According to optB86b-vdW on r2SCAN geometries, dissolved Os in CoSi2 in Fm-3m (rich limits set by the pure elements or spontaneous vacancies, ignoring other compounds) (remark: the same calculation in r2SCAN missed its lab check; this route is in doubt) has an equilibrium activation energy for diffusion by the Co vacancy mechanism, relative to its most stable site (Co-rich limit) of 5.13 eV and an equilibrium Ea for Co-vacancy-assisted diffusion from the ground-state site, Si-rich of 2.72 eV.